DFT results

crystal, symmetry, system, theory, remark, result
SnGe3, P-4m2, -, r²SCAN, -, net magnetic moment 0.00 μB per atom
Mg2PdAu5Zn2Al2, P-3m1, (01-14) surface, r²SCAN, -, surface energy 0.90 J/m²
ReNdBa2O6, C2/m, -, r²SCAN, 4f moments left out, net magnetic moment 0.00 μB per atom
ScCsSe2, R-3m, -, G0W0@r2SCAN, -, calculated band gap by G0W0 2.85 eV
Y4Ca5Ge10, Pm, -, r²SCAN, -, formation energy -0.80 eV per atom
RuNiSr2O6, I4/m, -, r²SCAN, -, formation energy -2.01 eV per atom
Ni4Si, I4/m, "(121) surface, no spin", r²SCAN, -, surface energy 1.96 J/m²
Rb31Ga(BF4)2Br24Cl6, R3m, -, r2SCAN+rVV10, -, volume 34.8 Å³ per atom
SrRb4Cl6, R-3c, -, HSE06, -, calculated least direct gap 6.40 eV
Al4Cu5Ni, R-3m, -, r²SCAN, -, volume 12.3 Å³ per atom
IrNaO3, Cmcm, "(0 1 0)-oriented surface, slab: large", r²SCAN, -, adsorption energy of O by r2SCAN 3.00 eV
MgSc7In8Te16, C2/m, -, r2SCAN+rVV10, -, volume 29.9 Å³ per atom
SrHfF6, Fm-3m, (100) surface, r²SCAN, -, ionization potential 9.51 eV
MnMg2N2, Immm, (0 1 0)-oriented surface, r2SCAN+rVV10, -, surface energy 1.29 J/m²
IrLiSi2O6, C2/c, -, TASK, -, calculated excess of the least direct gap over the band gap in TASK 0.01 eV
vacancy-ordered double perovskite cesium titanium(IV) iodide, -, -, HSE06, -, calculated least direct gap 1.90 eV